Simulation summary

At the RPBE level, Al3Sc (space group Pm-3m) (L12 structure, in hydrostatic tension) shows a mean stress σ_m in hydrostatic tension at 0.8% mean normal strain of 1.89 GPa, a mean stress σ_m in hydrostatic tension at 2% mean normal strain of 4.35 GPa, a mean stress σ_m in hydrostatic tension at 4% mean normal strain of 7.60 GPa, a mean stress σ_m in hydrostatic tension at 6% mean normal strain of 9.94 GPa, a mean stress σ_m in hydrostatic tension at 8% mean normal strain of 11.5 GPa and a mean stress σ_m in hydrostatic tension at 10% mean normal strain of 12.5 GPa.
According to DFT (PBEsol), 2D NbOF2 (monolayer, NbOI2 prototype) (paraelectric reference structure, lattice constants of the ferroelectric phase) (remark: not checked against measurements) has an energy relative to the polar phase of 11.42 meV per 8-atom cell.
At the r²SCAN+rVV10 level, a shorted capacitor of polar (Pca21) Hf0.5Zr0.5O2 (001) between NbN(110) electrodes (8 cation planes thick, ordered alloy, rock-salt NbN strained to fit the film, abrupt single-domain model, polarization counted from cubic fluorite) (remark: the same calculation in HSE06 missed its lab check) shows a Φ_n (P pointing toward the interface) of 0.36 eV.
At the r²SCAN on PBEsol geometries level, randomly placed Mo atoms on Ru sites in Ru (space group P6_3/mmc) (3.1 for every 100 atomic sites of the perfect crystal) shows an approximate Ru share of the projected DOS at the Fermi level of 97 % and an approximate Mo share of the projected DOS at the Fermi level of 3 %.
According to r2SCAN meta-GGA, an O atom (bonded to 2 In and 2 Zn; 3.17 Å from the defect) at interstitial H (charge +1; as a hydroxyl; nearest metals In at 2.4 Å, Zn at 2.5 Å, Zn at 2.6 Å, In at 2.6 Å and In at 2.6 Å) in non-crystalline In–Ga–Zn oxide with [In]:[Ga]:[Zn] = 3:1:1 (remark: such values missed their lab check; a learned potential made the glass) has a ¹⁷O quadrupolar coupling constant C_Q of 3.14 MHz and a η (EFG) of 0.06.
According to transition-state theory with Eckart tunneling on r²SCAN-D4//ωB97X-D3(BJ), the gas-phase abstraction Mo(PhMe)2 + OH → Mo(cyclo[C(CH2)CHCHCHCHCH])(PhMe) + H2O (remark: not checked against measurements; in ωB97M-V at 300 °C it's limited by collisions, so only an upper bound; overstated, as the saddle lies below the reactants) has a log₁₀[k_∞(100 °C)/(cm³ molec⁻¹ s⁻¹)] of -9.3, a log₁₀[k_∞(200 °C)/(cm³ molec⁻¹ s⁻¹)] of -9.2, a log₁₀[k_∞(300 °C)/(cm³ molec⁻¹ s⁻¹)] of -9.2 and a log₁₀[k_∞(400 °C)/(cm³ molec⁻¹ s⁻¹)] of -9.1.
According to PBE0-D3(BJ)/SMD//B3LYP-D4 with 12 explicit outer waters, the aqueous equilibrium [Zn(H2O)6]²⁺ + C6H6NO6³⁻ ⇌ [Zn(C6H6NO6)(H2O)2]⁻ + 4 H2O (ligand, in any protonation state: nitrilotriacetate) (remark: the same calculation in ωB97M-V/SMD missed its lab check; the method's mean absolute error on like measurements is 3.3 log units) has a log10 of the complex formation constant at 25 °C of 19.1.
At the HISS level, interstitial H in amorphous In-Ga-O with an In/Ga atomic ratio of 2/1 (180-atom model no. 7, E_F = E_CBM, chemical potential from ½H2) (remark: a learned potential made the glass; not checked against measurements) shows a formation energy of a hydroxyl with two nearby trapped electrons at the most stable site in charge state -1 of 0.20 eV.
According to r2SCAN meta-GGA, the recoil ejection of F from the surface of initially bare Mo(100), then modified (added F: 20.2 per nm²) (kick along the outward normal to the F atom, which has 1 F-Mo bond to the surface and is outermost, 0.79 nm² cell at 0 K) (remark: this method missed its lab check on differences between elements' cohesive energies; not converged with the k-mesh) has an unrelaxed binding energy of F (cost of removal as a neutral atom, all atoms fixed) of 5.51 eV.
According to HISS, the hydrogen-oxygen pair (H_{i}–O_{i}) in beta-Ga2O3 (space group C2/m) (spin state with total moment 0 μB for defect charge +1 and 1 μB for defect charge 0) (remark: a lower electronic state was found; one charge is never the lowest (negative U); such values missed their lab check) has a Franck-Condon photoionization energy for electron release from charge 0 of 5.39 eV.
At the HSE06 on r²SCAN geometries level, an O atom (bonded to 1 In and 2 Zn; 3.97 Å from the defect) at interstitial H (charge +1; as a hydroxyl; nearest metals In at 2.6 Å, In at 2.6 Å, In at 2.7 Å, Zn at 2.8 Å and Zn at 2.9 Å) in amorphous In-Zn-O with In:Zn = 2:1 (remark: such values missed their lab check; a learned potential made the glass) shows a ¹⁷O quadrupolar coupling constant C_Q of 5.36 MHz.
According to r²SCAN ΔSCF on r²SCAN+rVV10 geometries, a C atom (in C10H9Co2O4; bonded to C, and to 3 Ir of the surface) of reacted dicobalt hexacarbonyl tert-butylacetylene (split into C10H9Co2O4 (on Ir), 2 × CO (on Ir) and H (on Ir)) on bare Ir(111) (coverage 0.63 per nm²) (remark: not checked against measurements; other products may be lower) has a core-level C 1s binding-energy shift (relative to C bonded to H, C and 2 Co in gaseous CCTBA, after adding the adsorbate-free surface's work function) of -0.52 eV, an initial-state part of the C 1s shift (relative to C bonded to H, C and 2 Co in gaseous CCTBA, after adding the adsorbate-free surface's work function) of 1.90 eV and a final-state (screening) part of the C 1s shift (relative to C bonded to H, C and 2 Co in gaseous CCTBA, after adding the adsorbate-free surface's work function) of -2.42 eV.